Simulation summary

PET-OMAD-S (machine-learned potential) predicts that Cd3SeTe2 (space group P-3m1) has a V/N of 25 Å3/atom.